Sr2IrNi2 (space group Immm) by AM05 → volume per atom 20.3 Å³/atom
Mg2ZrAu4Ge (space group P4/mmm) by DFT-r2SCAN → phonon-limited in-plane resistivity ρ_ab at room temperature 33.93 μΩ-cm, e-ph resistivity at room temperature (I ∥ c) 77.60 μΩ-cm, λ_ep 0.835, 300 K electron mean free path 3.641 nm